With DFT-r2SCAN, we obtain for HfSi4TiZr4(121) [No. 83] a surface energy σ of 1.99 J/m2.